First-principles data

the gas-phase dissociation GeCl3(OPh) → GeCl3 + OPh was studied in r2SCAN-D4//ωB97X-D3(BJ) (remark: not checked against measurements), where its bond dissociation energy at 0 K equals 2.58 eV.
the gas-phase dissociation HfCpMe2 → HfMe2 + Cp was studied in B2GP-PLYP-D3(BJ)//ωB97X-D3(BJ) (remark: not checked against measurements; the spin-orbit correction may lower a closed shell slightly too much), where its bond dissociation energy at 0 K equals 4.57 eV.
Within PBE0-D3(BJ)//ωB97X-D3(BJ), the gas-phase dissociation SiMe2Et → SiMeEt + CH3 (remark: not checked against measurements) is found to have a bond dissociation energy at 0 K of 2.82 eV.
Within B2GP-PLYP-D3(BJ)//ωB97X-D3(BJ), the gas-phase dissociation SiCl3(OiPr) → SiCl3 + OiPr (remark: not checked against measurements) is found to have a bond dissociation energy at 0 K of 5.13 eV.
Within r2SCAN-D4//ωB97X-D3(BJ), the gas-phase dissociation ZnEt(nPr) → ZnEt + nPr (remark: not checked against measurements) is found to have a bond dissociation energy at 0 K of 2.61 eV.
HfCl4(PH3) → HfCl3(PH3) + Cl (gas phase) was studied in B2GP-PLYP-D3(BJ)//ωB97X-D3(BJ) (remark: not checked against measurements), where its bond dissociation energy at 0 K equals 5.15 eV.
the gas-phase dissociation AlMe2Br → AlMeBr + CH3 was studied in B2GP-PLYP-D3(BJ)//ωB97X-D3(BJ) (remark: not checked against measurements), where its bond dissociation energy at 0 K equals 3.43 eV.
Si(NCO)3(g) dissociating to Si(NCO)2(g) and NCO(g) was studied in r2SCAN-D4//ωB97X-D3(BJ) (remark: not checked against measurements), where its bond dissociation energy at 0 K equals 3.46 eV.
Within CCSD(T)//ωB97X-D3(BJ), the gas-phase dissociation SiFCl2Br → SiFClBr + Cl (remark: not checked against measurements) is found to have a bond dissociation energy at 0 K of 4.76 eV.
YCl2(SH)(g) dissociating to YCl2(g) and SH(g) was studied in B2GP-PLYP-D3(BJ)//ωB97X-D3(BJ) (remark: not checked against measurements), where its bond dissociation energy at 0 K equals 3.97 eV.
the gas-phase dissociation SiMe2(NEtMe) → SiMe2 + NEtMe was studied in PBE0-D3(BJ)//ωB97X-D3(BJ) (remark: not checked against measurements), where its bond dissociation energy at 0 K equals 2.94 eV.
Within r2SCAN-D4//ωB97X-D3(BJ), the gas-phase dissociation Al(iPr)3 → Al(iPr)2 + iPr (remark: not checked against measurements) is found to have a bond dissociation energy at 0 K of 2.67 eV.